DFT results

crystal, space group, case, method, remark, result
rhombohedral CaMgP2Se6, R3, -, MGGAC, -, computed minimum direct band gap 3.050 eV
orthorhombic Ir6Ti5Zn, Immm, "(001) slab, 12.3 Å slab", r2SCAN+D3(BJ)-ATM, -, DOS near EF (about ±0.2 eV) 0.731 states/eV per atom
TeSe2, R-3m, "sheet, 3 layers", optPBE-vdW, -, energy of cleavage 0.34 J/m^2
WPt2, C2/m, -, EAM (force field), -, atomic volume 16.1 A^3/atom
monoclinic Hf2N6Ti3Zr, Cm, -, r2SCAN+rVV10, -, DOS near EF (about ±0.4 eV) 0.371 states/eV per atom
rock-salt neptunium monotelluride, -, "(110) slab, 8.6 Å slab", PBEsol, -, avg. NN distance rNN 3.031 angstrom; slab thickness between the outermost nuclei 7.028 angstrom; shortest nearest-neighbor distance 2.981 angstrom
hexagonal CsI3Ni, P6_3/mmc, "(10-10) slab, 13.7 Å slab", r2SCAN, not the ground state, total magnetic moment per atom 0.40 Bohr magnetons per atom
tetragonal Al4Nb2Y, I4/mmm, "tungsten atom occupying a niobium lattice site (W_Nb), 1 out of 8", r2SCAN, -, ΔE_sub 0.45 eV